Simulation summary

r²SCAN gives Cu$_{3}$TaSe$_{2}$S$_{2}$ [Cmm2, #35] a net magnetic moment of 0.0 μB/atom.
r²SCAN+rVV10 gives Nb$_{5}$S$_{8}$ [C2/m, #12] a net magnetic moment of 0.0 μB/atom.
r²SCAN predicts that Au2TiAl [Fm-3m] has a net magnetic moment of 0.0 μB/atom.
r²SCAN predicts that Hf2ZrN [R-3m] has a net magnetic moment of 0.0 μB/atom.